Calculated properties

| compound | symmetry | method | remark | result |
|---|---|---|---|---|
| Ge₅Si | No. 4 | GAM | - | m_h* (harmonic average over directions) 0.292 m0 |
| Ag₂SiS₃ | No. 36 | DFT (LDA) | - | m_h* (harmonic average over directions) 0.803 m0; modulus of rigidity (Hill average) 19.22 GPa; Hill Young's modulus E_H 52.85 GPa; ν_VRH 0.375; v_L (polycrystal) 4.509 km/s |
| InGaAl₃Sb₅ | No. 8 | DFT (PBEsol) | - | m_h* (harmonic average over directions) 0.119 m0; modulus of rigidity (Hill average) 27.35 GPa; Hill Young's modulus E_H 69.60 GPa; ν_VRH 0.273; theoretical Vickers hardness (H_v, empirical model) 4.129 GPa |
| Y₂Sc₆AlGaN₁₀ | No. 5 | DFT (r2SCAN) | - | m_h* (harmonic average over directions) 0.413 m0 |
| Mg2InPN4 | Pmn21 | MS-B86bl | doubtful | m_h* (harmonic average over directions) 1.672 m0 |
| ScSbSe₂S | No. 6 | BEEF-vdW | - | m_h* (harmonic average over directions) 0.822 m0; ScSbSe₃–ScSbS₃ mixing energy (P21/m endmembers as reference) 5.958 meV/atom |
| CsNiC₂N₂Br | No. 139 | optPBE-vdW | - | m_h* (harmonic average over directions) 1.160 m0; highest spin magnetic moment among all atomic sites 1.458 Bohr magnetons |
| SnGeSc₄Te₈ | No. 21 | DFT (r2SCAN) | doubtful | m_h* (harmonic average over directions) 0.196 m0 |